At the r2SCAN+rVV10 level, SnHgNP (space group P-6m2, hexagonal) shows a density of states N(E) averaged over approximately E_F ± 0.2 eV of 0.681 states/eV per atom and an average electron speed at the Fermi level of 3.671 10⁵ m/s.